DFT results

Formula, Space group, Case, Method, Result
monoclinic TiMo4Al intermetallic, "C2/m, No. 12", -1.5% uniaxial strain along [001], PET-OMat-S (machine-learned potential), strain energy Es 2.651 meV per atom; uniaxial stress (tension positive) -3.628 GPa
rhombohedral TaNb3Mo3Al intermetallic, "R3, No. 146", -0.75% biaxial strain in the (11-20) plane, MACE-MPA-0 (machine-learned potential), "strain energy Es 1.447 meV per atom; average in-plane normal stress (+ tensile, − compressive) -1.838 GPa"
tetragonal Fe2Co2Al3Si (iron cobalt aluminum silicide), "P4/mmm, No. 123", +1% uniaxial strain along [001], SevenNet-0 (machine-learned potential), strain energy Es 0.641 meV per atom; uniaxial stress (tension positive) 1.799 GPa
LaWO4, C2/c, +2% biaxial strain in the (010) plane, SevenNet-0 (machine-learned potential), "strain energy Es 6.953 meV per atom; average in-plane normal stress (+ tensile, − compressive) 3.911 GPa"